Simulation summary

| compound | symmetry | system | functional | result |
|---|---|---|---|---|
| Ta<sub>2</sub>Nb<sub>4</sub>AsP<sub>5</sub> | Cm | uniaxial ε_[010] = +2%, ε<sub>⊥</sub> = 0 | DFT (r2SCAN) | average distance from each atom to its closest neighbor 2.555 Å; min. Ta–1NN distance 2.546 Å; distance from tantalum to the furthest atom in its first coordination sphere 2.624 Å |
| GaCrO<sub>3</sub> | R3c | same cell size and shape as InCrO<sub>3</sub> | DFT-PBE | average distance from each atom to its closest neighbor 2.028 Å; mean distance d<sub>avg</sub> of the 6 nearest atoms from the Ga site 2.115 Å |
| BaPbSn<sub>2</sub>F<sub>8</sub> | - | 2D sheet, in-plane strain: -1.5%, biaxial | DFT-PBE | average distance from each atom to its closest neighbor 2.232 Å; thickness t measured between outermost atomic centres 6.625 Å; min. Sn–1NN distance 2.045 Å; distance from tin to the furthest atom in its first coordination sphere 2.257 Å |
| Ba<sub>2</sub>ZrTiO<sub>6</sub> | P4/mmm | uniaxial ε_[001] = +3%, ε<sub>⊥</sub> = 0 | DFT (r2SCAN) | average distance from each atom to its closest neighbor 2.202 Å; min. O–1NN distance 1.993 Å; distance from oxygen to the furthest atom in its first coordination sphere 2.212 Å |
| GeSi<sub>2</sub>N<sub>4</sub> | Imma | shear strain of +2.25% between the [010] and [001] directions | DFT-PBEsol | average distance from each atom to its closest neighbor 1.827 Å; min. Ge–1NN distance 1.957 Å; distance from germanium to the furthest atom in its first coordination sphere 1.982 Å |
| MnBr<sub>2</sub> | P-1 | same cell size and shape as CrBr<sub>2</sub> | rev-vdW-DF2 | average distance from each atom to its closest neighbor 2.619 Å; mean distance d<sub>avg</sub> of the 4 nearest atoms from the Mn site 2.624 Å |
| CdI<sub>2</sub> | - | 2D sheet | DFT-PBEsol | average distance from each atom to its closest neighbor 2.976 Å; thickness t measured between outermost atomic centres 3.411 Å; lattice parameter a 4.225 Å; mean distance d<sub>avg</sub> of the 6 nearest atoms from the Cd site 2.976 Å |
| TiMoN2 | P-3m1 | on the lattice of ZrMoN2 | DFT-PBE | average distance from each atom to its closest neighbor 2.241 Å; mean distance d<sub>avg</sub> of the 6 nearest atoms from the Ti site 2.229 Å |
| Sr2OI2 | Cmmm | on the lattice of Ba2OI2 | DFT-PBE | average distance from each atom to its closest neighbor 3.053 Å; mean distance d<sub>avg</sub> of the 2 nearest atoms from the Sr site 2.577 Å |
| AlGaN<sub>2</sub> | P3m1 | uniaxial ε_[1-100] = -1.5%, ε<sub>⊥</sub> = 0 | DFT-PBE | average distance from each atom to its closest neighbor 1.912 Å; min. N–1NN distance 1.902 Å; distance from nitrogen to the furthest atom in its first coordination sphere 1.976 Å |
| H | I4/mmm | uniaxial ε_[001] = +2.4%, ε<sub>⊥</sub> = 0 | rev-vdW-DF2 | average distance from each atom to its closest neighbor 0.751 Å |
| RuIr<sub>2</sub>NbO<sub>8</sub> | Cmm2 | uniaxial ε_[001] = +1.6%, ε<sub>⊥</sub> = 0 | DFT-PBE | average distance from each atom to its closest neighbor 2.005 Å; min. Ru–1NN distance 1.993 Å; distance from ruthenium to the furthest atom in its first coordination sphere 2.031 Å |